[transition-state theory on rev-vdW-DF2//r2SCAN+rVV10] otherwise unpassivated InN(10-10) surface, reaction C2H5* + H* → C2H6(g) (recombinative desorption) at two top atoms that face each other across a trough (In-C2H5 and N-H), 1.61 nm² cell (remark: r2SCAN+rVV10 missed its lab check on barriers): decadic logarithm of the kinetic constant in 1/s from the starting configuration of the reaction path at 400 °C = 2.2, decadic logarithm of the kinetic constant in 1/s from the starting configuration of the reaction path at 550 °C = 4.2, decadic logarithm of the kinetic constant in 1/s from the starting configuration of the reaction path at 700 °C = 5.5
[transition-state theory on rev-vdW-DF2//r2SCAN+rVV10] non-crystalline SiO2 bearing 4.1 surface OH groups per nm², reaction O-H* + SiMe4 → O-SiMe3* + CH4 (first ligand exchange), 1.45 nm² cell (remark: r2SCAN+rVV10 missed its lab check on barriers; one patch of a glass that a learned potential made; the reference surface relaxed to a lower form): log10(kf/s⁻¹) at 300 °C starting from the adsorbed pre-reaction complex = 1.3, log10(kf/s⁻¹) at 400 °C starting from the adsorbed pre-reaction complex = 3.1
[transition-state theory on r2SCAN+rVV10] hydroxylated β-Ga2O3(010), with 5.8 terminal OH and 5.8 bridging OH per nm², reaction O-ZnMe* + H2O → O-Zn(OH)* + CH4 (co-reactant's ligand exchange; following O-H* + ZnMe2 → O-ZnMe* + CH4; the grafted Zn is bonded to one O and two OH of the surface), 1.37 nm² cell (remark: this method missed its lab check on barriers): lg(k/s⁻¹), adsorbed state → TS, at 300 °C = 4.0, lg(k/s⁻¹), adsorbed state → TS, at 400 °C = 5.3
[transition-state theory on r2SCAN+rVV10] (0001) surface of LaF3, ligand transfer F* + AlCl(CH3)2 → CH3* + AlFCl(CH3), which hands CH3 to a top La atom (originally bonded to 9 F; already with 2 CH3 in place of as many F), 1.33 nm² cell (remark: this method missed its lab check on barriers; a higher saddle may lie on the way; the products lie above the transition state): log10 of the rate coefficient in s⁻¹ for crossing the activation barrier from the adsorbed state, 150 °C = -12.3, log10 of the rate coefficient in s⁻¹ for crossing the activation barrier from the adsorbed state, 250 °C = -7.6, log10 of the rate coefficient in s⁻¹ for crossing the activation barrier from the adsorbed state, 350 °C = -4.4
[transition-state theory on r2SCAN+rVV10] hydroxylated rutile SnO2(110), with 4.7 terminal OH and 4.7 bridging OH per nm², reaction O-H* + O-SnCl3* → (O)2SnCl2* + HCl (later ligand exchange; following O-H* + SnCl4 → O-SnCl3* + HCl; the grafted Sn is bonded to one O and one OH of the surface), 1.29 nm² cell (remark: this method missed its lab check on barriers; sensitive to the slab's thickness; the products lie above the transition state): log10 k (k in s⁻¹) at 100 °C = 0.7, log10 k (k in s⁻¹) at 200 °C = 3.2, log10 k (k in s⁻¹) at 300 °C = 4.8, log10 k (k in s⁻¹) at 400 °C = 6.0
[transition-state theory on ωB97M-V//r2SCAN+rVV10] otherwise clean (110) surface of GaAs subjected to +1.5% strain in the surface plane, reaction H* + H* → H2(g) (recombinative desorption) at two bonded surface atoms (Ga-H and As-H), 1.39 nm² cell (remark: r2SCAN+rVV10 missed its lab check on barriers; a higher saddle may lie on the way): log10 k (k in s⁻¹) at 400 °C = 1.2, log10 k (k in s⁻¹) at 550 °C = 3.4, log10 k (k in s⁻¹) at 700 °C = 4.9
[transition-state theory on rev-vdW-DF2//r2SCAN+rVV10] Nb(110) with a terrace F density of 7.3 per nm², etch step *NbOF + *F → NbOF2(g) (the Nb is an adatom, and takes F from the terrace), 1.23 nm² cell (remark: not checked against measurements; a higher saddle may lie on the way; a structure isn't fully relaxed; its electronic state is in doubt; the products lie above the transition state): log10 k for crossing the barrier at 25 °C (k in s⁻¹) = 5.7, log10 k for crossing the barrier at 250 °C (k in s⁻¹) = 9.2, log10 k for crossing the barrier at 600 °C (k in s⁻¹) = 11.0
[transition-state theory on RPBE//r2SCAN+rVV10] bare W(110) facet, reaction Co(C5H5)(CO)* → Co(C5H5)* + CO* (further dissociation; following CoCp(CO)2 → Co(C5H5)(CO)* + CO*; the grafted Co is bonded to four W of the surface), 1.13 nm² cell (remark: not checked against measurements; its electronic state is in doubt): log10 k (k in s⁻¹) at 100 °C = 7.3, log10 k (k in s⁻¹) at 200 °C = 8.6, log10 k (k in s⁻¹) at 300 °C = 9.4, log10 k (k in s⁻¹) at 400 °C = 10.0
[transition-state theory on ωB97M-V//r2SCAN+rVV10] hydroxylated wurtzite ZnO(10-10) with 3.0 terminal OH, 3.0 bridging OH and 3.0 H2O per nm², reaction O-H* + ZnEt2 → O-ZnEt* + C2H6 (first ligand exchange), 1.34 nm² cell (remark: r2SCAN+rVV10 missed its lab check on barriers): lg(k/s⁻¹), adsorbed state → TS, at 100 °C = 6.2, lg(k/s⁻¹), adsorbed state → TS, at 200 °C = 7.7, lg(k/s⁻¹), adsorbed state → TS, at 300 °C = 8.7, lg(k/s⁻¹), adsorbed state → TS, at 400 °C = 9.4
[transition-state theory on r2SCAN+rVV10] otherwise unpassivated GaN(10-10) surface, reaction CH3* + H* → CH4(g) (recombinative desorption) at two top atoms that face each other across a trough (Ga-CH3 and N-H), 1.32 nm² cell (remark: this method missed its lab check on barriers): log10 k (k in s⁻¹) at 700 °C = 5.8, log10 k (k in s⁻¹) at 900 °C = 7.1, log10 k (k in s⁻¹) at 1100 °C = 8.0
[transition-state theory on r2SCAN+rVV10] amorphous Si2N2O surface with 1.7 NH2/nm², 3.4 OH/nm² and 3.4 NH/nm², etch step (*N)(*O)2Si(NH2) + HF(g) + H2O(g) → (*O)2SiF(NH2) + *NH + H2O(g) (HF breaking the Si-N back bond, with H2O as the proton's relay), at the Si that starts bonded to O at 1.63, O at 1.64, N at 1.71 and N at 1.72 Å, whose 1.72 Å bond breaks, 1.18 nm² cell (remark: this method missed its lab check on barriers; a higher saddle may lie on the way; its edge-sharing tetrahedra may be unusually reactive; one patch of a glass that a learned potential made; one site of one small amorphous model; the surface is metastable, as it has a lower form): log₁₀[k(25 °C)/s⁻¹] for reaction from the adsorbed complex = -8.9, log₁₀[k(250 °C)/s⁻¹] for reaction from the adsorbed complex = 0.1, log₁₀[k(600 °C)/s⁻¹] for reaction from the adsorbed complex = 4.9
[transition-state theory on ωB97M-V//r2SCAN+rVV10] HfO2(-111) (monoclinic phase, bare surface), ligand transfer O* + SOF2 → O-SOF* + F*, which hands F to a top Hf atom (originally bonded to 6 O), 1.31 nm² cell (remark: not checked against measurements): log10 of the rate coefficient in s⁻¹ for crossing the activation barrier from the adsorbed state, 150 °C = 12.0, log10 of the rate coefficient in s⁻¹ for crossing the activation barrier from the adsorbed state, 250 °C = 12.1, log10 of the rate coefficient in s⁻¹ for crossing the activation barrier from the adsorbed state, 350 °C = 12.2
[transition-state theory on HSE06-D3(BJ)//r2SCAN+rVV10] hydroxylated Al2O3(0001) of the α phase, with 15.3 bridging OH groups per nm², reaction O-H* + SnMe4 → O-SnMe3* + CH4 (first ligand exchange), 1.37 nm² cell (remark: r2SCAN+rVV10 missed its lab check on barriers): log10(kf/s⁻¹) at 100 °C starting from the adsorbed pre-reaction complex = -11.0, log10(kf/s⁻¹) at 200 °C starting from the adsorbed pre-reaction complex = -6.1, log10(kf/s⁻¹) at 300 °C starting from the adsorbed pre-reaction complex = -2.8, log10(kf/s⁻¹) at 400 °C starting from the adsorbed pre-reaction complex = -0.5
[transition-state theory on RPBE//r2SCAN+rVV10] YF3(010), ligand transfer F* + AlCl(CH3)2 → Cl* + AlF(CH3)2, which hands Cl to a top Y atom (originally bonded to 8 F), 1.66 nm² cell (remark: r2SCAN+rVV10 missed its lab check on barriers; a higher saddle may lie on the way; a lower path may exist): log10 of the rate coefficient in s⁻¹ for crossing the activation barrier from the adsorbed state, 150 °C = 6.8, log10 of the rate coefficient in s⁻¹ for crossing the activation barrier from the adsorbed state, 250 °C = 7.9, log10 of the rate coefficient in s⁻¹ for crossing the activation barrier from the adsorbed state, 350 °C = 8.7
[transition-state theory on HSE06-D3(BJ)//r2SCAN+rVV10 with a ωB97M-V cluster correction] dimerized silicon (100)-(2×1) with one Si–H bond per dimer atom, reaction Si-H* + SiH2(NMe2)2 → Si-SiH2(NMe2)* + HNMe2 (ligand exchange on a hydrogen-ended surface), 1.18 nm² cell (remark: not checked against measurements; a higher saddle may lie on the way): log10(kf/s⁻¹) at 100 °C starting from the adsorbed pre-reaction complex = -4.4, log10(kf/s⁻¹) at 200 °C starting from the adsorbed pre-reaction complex = -0.9, log10(kf/s⁻¹) at 300 °C starting from the adsorbed pre-reaction complex = 1.4, log10(kf/s⁻¹) at 400 °C starting from the adsorbed pre-reaction complex = 3.0
[transition-state theory on rev-vdW-DF2//r2SCAN+rVV10] F/Ge(110) at a coverage of one F on every top-layer Ge atom, etch step (*Ge)GeF3 + *Ge-F → *Ge + *Ge + GeF4(g) (GeF4 leaving, with a neighbour's F; once the site has reacted with 2 F2), 1.36 nm² cell (remark: r2SCAN+rVV10 missed its lab check on barriers): log₁₀ k at 25 °C (barrier crossing, k in s⁻¹) = -0.3, log₁₀ k at 250 °C (barrier crossing, k in s⁻¹) = 5.3, log₁₀ k at 600 °C (barrier crossing, k in s⁻¹) = 8.3
[transition-state theory on ωB97M-V//r2SCAN+rVV10] adsorbate-free InP(110), reaction ZnEt2 → ZnEt* + Et* (dissociative adsorption), 1.47 nm² cell (remark: r2SCAN+rVV10 missed its lab check on barriers): lg(k/s⁻¹), adsorbed state → TS, at 100 °C = 8.2, lg(k/s⁻¹), adsorbed state → TS, at 200 °C = 9.0, lg(k/s⁻¹), adsorbed state → TS, at 300 °C = 9.5, lg(k/s⁻¹), adsorbed state → TS, at 400 °C = 9.9
[transition-state theory on rev-vdW-DF2//r2SCAN+rVV10] Si0.5Ge0.5(100), with OH on each dimer's Si and H on its Ge, on alternate sides of the row, etch step (*Ge)(*GeH)(*Si)Si(OH) + HF(g) + H2O(g) → (*GeH)(*Si)SiF(OH) + *GeH + H2O(g) (HF breaking the Si-Ge back bond, with H2O as the proton's relay), at the Si that starts bonded to O at 1.66, Si at 2.36, Ge at 2.39 and Ge at 2.47 Å, whose 2.39 Å bond breaks, 1.22 nm² cell (remark: r2SCAN+rVV10 missed its lab check on barriers; one random arrangement of the alloy): log₁₀[k(25 °C)/s⁻¹] for reaction from the adsorbed complex = -14.7, log₁₀[k(250 °C)/s⁻¹] for reaction from the adsorbed complex = -3.1, log₁₀[k(600 °C)/s⁻¹] for reaction from the adsorbed complex = 3.0
[transition-state theory on rev-vdW-DF2//r2SCAN+rVV10] otherwise unpassivated InAs(110) surface, reaction SiH3* → SiH2* + H* (decomposition of an adsorbed fragment; the group's H moves to a surface In atom that is two bonds from its site, and its Si atom bonds to a surface As atom that is bonded to its site) at two bonded surface atoms (In-SiH3 and As-H), 1.57 nm² cell (remark: r2SCAN+rVV10 missed its lab check on barriers): log10 k (k in s⁻¹) at 400 °C = 1.1, log10 k (k in s⁻¹) at 550 °C = 3.1, log10 k (k in s⁻¹) at 700 °C = 4.4
[transition-state theory on r2SCAN+rVV10] AlN(10-10), with one NH2 on each top Al and one H on each top N, reaction N-H* + AlH3(NMe3) → N-AlH2(NMe3)* + H2 (first ligand exchange), 0.93 nm² cell (remark: this method missed its lab check on barriers; a higher saddle may lie on the way; a lower path may exist): log10(kf/s⁻¹) at 100 °C starting from the adsorbed pre-reaction complex = 0.2, log10(kf/s⁻¹) at 200 °C starting from the adsorbed pre-reaction complex = 2.8, log10(kf/s⁻¹) at 300 °C starting from the adsorbed pre-reaction complex = 4.5, log10(kf/s⁻¹) at 400 °C starting from the adsorbed pre-reaction complex = 5.7
[transition-state theory on HSE06-D3(BJ)//r2SCAN+rVV10] otherwise unpassivated AlAs(110) surface, reaction Al(CH3)2* → AlCH3* + CH3* (decomposition of an adsorbed fragment; the group's CH3 moves to a surface Al atom that is bonded to its site, and its Al atom bonds to a surface As atom that is two bonds from its site) at two bonded surface atoms (Al-CH3 and As-Al(CH3)2), 1.36 nm² cell (remark: r2SCAN+rVV10 missed its lab check on barriers; the surface rearranged as it relaxed): decadic logarithm of the kinetic constant in 1/s from the starting configuration of the reaction path at 400 °C = 10.6, decadic logarithm of the kinetic constant in 1/s from the starting configuration of the reaction path at 550 °C = 11.1, decadic logarithm of the kinetic constant in 1/s from the starting configuration of the reaction path at 700 °C = 11.4
[transition-state theory on HSE06-D3(BJ)//r2SCAN+rVV10] otherwise clean Ge(001)-2×1 with one Ga atom as the first atom's dimer partner, reaction Cl* + H* → HCl(g) (recombinative desorption) at neighbouring atoms of two dimers in one row (Ge-Cl and Ge-H), 2.56 nm² cell (remark: r2SCAN+rVV10 missed its lab check on barriers; the saddle may be that of another motion): log10 k (k in s⁻¹) at 300 °C = -2.2, log10 k (k in s⁻¹) at 400 °C = 0.3, log10 k (k in s⁻¹) at 500 °C = 2.1
[transition-state theory on r2SCAN+rVV10] β-Si3N4(0001) (NH2: 6.0/nm², NH: 6.0/nm²), reaction Al-N-H* + Ti(NMe2)4 → Al-N-Ti(NMe2)3* + HNMe2 (next cycle's ligand exchange; following N-H* + AlMe3 → N-AlMe2* + CH4 and then N-AlMe2* + NH3 → N-AlMe(NH2)* + CH4 and then N-AlMe(NH2)* + NH3 → N-Al(NH2)2* + CH4; the grafted Al is bonded to one N and two NH2 of the surface), 1.50 nm² cell (remark: this method missed its lab check on barriers): log10(kf/s⁻¹) at 100 °C starting from the adsorbed pre-reaction complex = 4.5, log10(kf/s⁻¹) at 200 °C starting from the adsorbed pre-reaction complex = 6.1, log10(kf/s⁻¹) at 300 °C starting from the adsorbed pre-reaction complex = 7.1, log10(kf/s⁻¹) at 400 °C starting from the adsorbed pre-reaction complex = 7.8
[transition-state theory on rev-vdW-DF2//r2SCAN+rVV10] hydroxylated (111) surface of bixbyite-type In2O3, bearing 3.4 bridging OH groups per square nanometre, reaction O-H* + O-ZnEt* → (O)2Zn* + C2H6 (later ligand exchange; following O-H* + ZnEt2 → O-ZnEt* + C2H6; the grafted Zn is bonded to one O and one OH of the surface), 1.78 nm² cell (remark: r2SCAN+rVV10 missed its lab check on barriers; may be largely strain): log10 k (k in s⁻¹) at 100 °C = -6.8, log10 k (k in s⁻¹) at 200 °C = -2.8, log10 k (k in s⁻¹) at 300 °C = -0.1, log10 k (k in s⁻¹) at 400 °C = 1.7
[transition-state theory on r2SCAN+rVV10] clean (2×1)-reconstructed Si0.75Ge0.25(001) under −1.0% epitaxial strain, matched to Si, reaction Ga (adatom) + Si (top layer) → Ga (top layer) + Si (adatom) (an adatom's exchange into the top layer), 2.36 nm² cell (remark: not checked against measurements; a bare dimer is flat rather than buckled in some state; one random arrangement of the alloy): log10 k (k in s⁻¹) at 400 °C = 1.9, log10 k (k in s⁻¹) at 600 °C = 4.4, log10 k (k in s⁻¹) at 800 °C = 5.9, log10 k (k in s⁻¹) at 1000 °C = 7.0